Computed values

AlInCu2Ni2Zr2 (No. 115) was studied in r²SCAN, where its Cu NQCC (absolute value) equals 6.03 MHz, its highest NQR transition frequency for Cu equals 3.17 MHz, its electric field gradient (EFG) Vzz at aluminum nuclei equals 0.10 ×10²¹ V/m², its electric field gradient asymmetry η at the aluminum nucleus equals 0.00, its Al NQCC (absolute value) equals 0.371 MHz and its highest NQR transition frequency for Al equals 0.111 MHz.